* the reaction Ni(EtCp)2(g) + 39/5 H2(g) → Ni(s) + 28/5 C2H4(g) + 14/5 CH4(g): r2SCAN+rVV10//rev-vdW-DF2 (remark: this method missed its lab check, putting depositions too far uphill) reaction energy (electronic) -1.97 eV, free energy of reaction, ΔG_r, at 200 °C and a partial pressure of 1 bar for each gas -1.73 eV, free energy of reaction, ΔG_r, at 300 °C and a partial pressure of 1 bar for each gas -1.87 eV, free energy of reaction, ΔG_r, at 400 °C and a partial pressure of 1 bar for each gas -1.99 eV